RuSn2 (space group I4/mcm) was studied in optB88-vdW, where its DOS within ~0.4 eV of EF equals 0.655 states/eV per atom.